DFT results

According to hybrid DFT (HSE06), H interstitial adjacent to the As-terminated GaAs(001)/Al₂O₃ interface (7.3 Å into the GaAs from interface 2, the lower As-terminated (001) face of GaAs against Al2O3, bonded to 1 As + 1 Ga at charge +1, bonded to 1 Ga at charge -1) (remark: one site in one model; its depth differs with its charge; this method missed its lab check) has a disproportionation energy U_eff for 2 D^q → D^(q+1) + D^(q−1), q = 0 of -0.53 eV.
According to hybrid DFT (HSE06), As on Al's site near the interface of Al2O3 on cation-terminated In0.5Ga0.5As(001) (2.1 Å into the amorphous Al2O3 from interface 1, the upper cation-terminated (001) face of In0.5Ga0.5As against Al2O3, at a site bonded to 6 O) (remark: one site in one model; includes a wider rearrangement of the stack; not converged with the cell's size; this method missed its lab check) has a disproportionation energy U_eff for 2 D^q → D^(q+1) + D^(q−1), q = +1 of -1.66 eV.
At the TASK level, molybdenum on the aluminum site near the a-Al₂O₃/1L-MoS₂ interface (z = 2.3 Å into a-Al₂O₃ (z = 0 at interface 1), bonding neighbors: 4 O) (remark: one site in one model; includes a wider rearrangement of the stack; not converged with the cell's size; a broken-symmetry spin state; its depth differs with its charge; the same calculation in HSE06 missed its lab check) shows a disproportionation energy U_eff for 2 D^q → D^(q+1) + D^(q−1), q = 0 of 1.06 eV.
According to TASK, a near-interface V_C at the polar faces of 4H-SiC under nitrided SiO₂ (3.8 Å into the 4H-SiC from interface 1, the Si face, (0001), of 4H-SiC against nitrided SiO2, at a site bonded to 4 Si) (remark: one site in one model; the same calculation in HSE06 missed its lab check) has a disproportionation energy U_eff for 2 D^q → D^(q+1) + D^(q−1), q = +1 of 0.16 eV, a disproportionation energy U_eff for 2 D^q → D^(q+1) + D^(q−1), q = 0 of 1.02 eV and a disproportionation energy U_eff for 2 D^q → D^(q+1) + D^(q−1), q = -1 of -0.33 eV.
According to DFT (r2SCAN), oxygen interstitial near the heterointerface of an amorphous HfO₂ film on amorphous InGaZnO₄ (site in a-InGaZnO₄ at 4.5 Å from interface no. 2, bound to 2 O in the +2 state and to 1 In plus 2 Zn in the -2 state) (remark: one site in one model; the defect moves or rebonds away from this site; not converged with the cell's size; its depth differs with its charge; the same calculation in HSE06 missed its lab check) has a disproportionation energy U_eff for 2 D^q → D^(q+1) + D^(q−1), q = -1 of 0.13 eV.
At the DFT (r2SCAN) level, N replacing O near the interface of an amorphous Al₂O₃ layer on amorphous InGa₃Zn₂O₈ (z = 5.2 Å into a-Al₂O₃ (z = 0 at interface 1), bonding neighbors: 4 Al) (remark: one site in one model; not converged with the cell's size; the same calculation in HSE06 missed its lab check) shows a disproportionation energy U_eff for 2 D^q → D^(q+1) + D^(q−1), q = 0 of 0.72 eV.
At the hybrid DFT (HSE06) level, the N_O substitutional defect near the Al₂O₃/Al₀.₂₅Ga₀.₇₅N(0001) interface (interface 2, Al₀.₂₅Ga₀.₇₅N (0001̄) (N face)/amorphous Al₂O₃, d = 1.7 Å into the Al₂O₃, site bonded to 3 Al atoms) (remark: one site in one model; includes a wider rearrangement of the stack; not converged with the cell's size; this method missed its lab check) shows a disproportionation energy U_eff for 2 D^q → D^(q+1) + D^(q−1), q = +1 of -0.70 eV.
According to DFT (r2SCAN), an N vacancy near the interface of SiO₂ on polar GaN surfaces (0.7 Å into the GaN from interface 2 (N-face (0001̄) GaN against SiO₂), site bonded to 3 Ga + 1 Si) (remark: one site in one model; the defect moves or rebonds away from this site; includes a wider rearrangement of the stack; the same calculation in HSE06 missed its lab check) has a disproportionation energy U_eff for 2 D^q → D^(q+1) + D^(q−1), q = +2 of -1.80 eV.